compound; symmetry; theory; remark; E_f [eV atom⁻¹]
Ba3ZnN2O; P4/mmm, no. 123; GGA-PBEsol; -; -1.11
YAgAl; P-6m2; PET-OMAD-S (machine-learned potential); -; -0.44
Sc2S; P-3m1, no. 164; GGA-PBEsol; -; -1.33
Zr5Cd; P4/mmm; HSE; doubtful: it includes the strain energy of another functional's geometry; -0.02